Simulation summary

Compound & Space group & Case & Functional & Result \\
\hline
In2GeHfO7 & Cm & - & GGA-PBE & calculated smallest direct gap 2.410 eV \\
Ru2Ir2Co & R3m & +1.5% uniaxial strain along [0001] & GGA-PBEsol & net moment 0.28 μB per atom \\
AuLi3 & Fm-3m & - & GGA-PBEsol & bulk modulus 38 GPa \\
Cr2SrBaO6 & P63/mmc & - & r²SCAN & largest spin moment on one atom 1.970 μB \\